Calculated properties

## Ba2LaTi3H3O6 in P63/mmc
r2SCAN meta-GGA results
G: 65 GPa
tensile modulus: 166 GPa

## Al₇Co₂Fe₅ in C2/m
r2SCAN meta-GGA results
G: 84 GPa
tensile modulus: 207 GPa